First-principles data

PBEsol gives MoPtGa (Cmmm) a bulk modulus of 213 GPa. M08-SO predicts that carbon dioxide (CO2) (P4_2/mnm, #136) (P41212 starting geometry) has a computed band gap of 10.81 eV. HSE06 predicts that As4La8PSb3 (I4/mmm, #139) (+4.5% axial strain along [001] at fixed cross-section) has a computed band gap of 0.00 eV. SevenNet-0 (machine-learned potential) gives ZrTa4 (Fmmm) (remark: doubtful: it relaxed to a cell whose proportions differ from the given one's by over 8%) an energy of formation of 0.07 eV per atom. HSE12s+SOC gives AuPd2Pt (P4/mmm, #123) (remark: without LO-TO splitting) a top optical phonon of 199 cm⁻¹. HSE06+D3(BJ) gives C3H3IO2 (Cmce, #64) (P = 0.5 GPa) a computed band gap of 3.63 eV. SG4 predicts that CuIn4Pd5 (P4/mmm, #123) (remark: doubtful: it includes the strain energy of another functional's geometry) has an energy of formation of -0.47 eV per atom. HSE06 gives Cu7Fe (I4/mmm, #139) an energy of formation of 0.04 eV per atom. r2SCAN gives Co6SiV5 (Cmmm, #65) a density of states within about 0.4 eV of the Fermi level of 0.571 states/eV per atom, a spin polarisation near the Fermi level of 83.71 % and a largest spin moment on one atom of 1.397 μB. SG4 predicts that Cu2GeTe4Zn (Ama2, #40) (+0.75% uniaxial deformation along [010]) has an energy relative to the unstrained cell of 0.280 meV/atom and a uniaxial stress, positive in tension of 0.444 GPa. r2SCAN predicts that CoFe7 (Fm-3m, #225) has a spin polarisation near the Fermi level of -71.41 % and a largest spin moment on one atom of 2.907 μB. r2SCAN gives AlCo6In5 (Cmmm, #65) a density of states within about 0.4 eV of the Fermi level of 0.796 states/eV per atom, a spin polarisation near the Fermi level of -42.14 % and a largest spin moment on one atom of 0.906 μB.